Calculations on a (114)-oriented surface of tetragonal Mg2SnGeAs4 [I-42m] with r2SCAN+rVV10 yield a specific surface energy of 0.73 J m⁻².
With r2SCAN+rVV10, we obtain for a (001)-oriented surface of monoclinic Cs3C14 [C2/m] a specific surface energy of 0.19 J m⁻².
With r²SCAN, we obtain for a (011)-oriented surface of orthorhombic Ta3Co3GaSiAs [P2_12_12_1] (without spin polarization) a specific surface energy of 2.36 J m⁻².
Calculations on the (11-20) surface of LaNiAl [P-62m] (no spin) with r²SCAN yield a specific surface energy of 1.12 J m⁻².